Calculated properties

vdW-DF3-opt2 gives Au6 In1 in P4/mmm an electronic DOS in a window of about ±0.4 eV centered on the Fermi energy of 0.333 states/eV per atom.
r2SCAN+D3(BJ) predicts that Ag1 Cu4 Pt2 in R3m has an electronic DOS in a window of about ±0.2 eV centered on the Fermi energy of 0.336 states/eV per atom.